Task: estimate the r²SCAN result for the (010) surface of CuAlSSe [Cc] (15.3 Å film).
Answer: surface energy 0.55 J/m2